{"formula": "BiIn2LaO6", "sg": "No. 187", "xc": "LAK", "electron effective mass [m0]": 0.54}
{"formula": "Cd2HgS2Se", "sg": "No. 160", "xc": "vdW-DF-cx", "remark": "doubtful: the gap is so narrow that the bands may be inverted", "electron effective mass [m0]": 0.04}
{"formula": "YLuO3", "sg": "Pnma", "case": "+3% biaxial strain in the (100) plane", "xc": "r²SCAN", "electron effective mass [m0]": 0.46}
{"formula": "MnC18N5H16O4", "sg": "No. 2", "case": "+1.5% strain applied along the [001] axis", "xc": "r2SCAN+rVV10", "electron effective mass [m0]": 2.72}
{"formula": "FInO3Se", "sg": "No. 2", "xc": "r²SCAN", "electron effective mass [m0]": 0.74}
{"formula": "La2MgO6Zr", "sg": "No. 148", "xc": "GAM", "remark": "doubtful", "electron effective mass [m0]": 8.14}
{"formula": "K2CN2", "sg": "C2/m", "xc": "optB88-vdW", "electron effective mass [m0]": 0.68}
{"formula": "AgCa2Cl6Li", "sg": "No. 146", "xc": "AM05", "electron effective mass [m0]": 0.53}
{"formula": "C2H7NS", "sg": "No. 9", "xc": "r2SCAN+D3(BJ)", "electron effective mass [m0]": 1.24}
{"formula": "Hg2RbScTe4", "sg": "No. 23", "case": "+2.25% shear, axes [010] and [100]", "xc": "rev-vdW-DF2", "electron effective mass [m0]": 0.44}
{"formula": "chalcopyrite silver thiogallate", "sg": "No. 122", "xc": "mBEEF", "electron effective mass [m0]": 0.20}
{"formula": "C6H2F4O2", "sg": "P21/c", "case": "+2% biaxial strain in the (010) plane", "xc": "rVV10", "electron effective mass [m0]": 0.62}
{"formula": "I2OS", "sg": "No. 11", "xc": "PBEsol+D3", "electron effective mass [m0]": 0.87}
{"formula": "tantalum pentafluoride (TaF5)", "sg": "No. 85", "case": "keeping the VF5 lattice", "xc": "TASK", "electron effective mass [m0]": 3.15}
{"formula": "AlGaTe2", "sg": "Cm", "case": "-1.5% biaxial strain in the (001) plane", "xc": "rVV10", "remark": "doubtful", "electron effective mass [m0]": 0.25}
{"formula": "O6Pd2SeTe", "sg": "No. 8", "case": "uniaxial strain ∥ [010]: +2%, transverse dimensions constant", "xc": "rVV10", "remark": "doubtful", "electron effective mass [m0]": 1.05}